First-principles data

Within DFT (r2SCAN), La<sub>2</sub>Mo<sub>2</sub>C<sub>3</sub> [C2/m] is found to have an average nearest-neighbor distance at the 5-coordinate La site of 2.711 Å.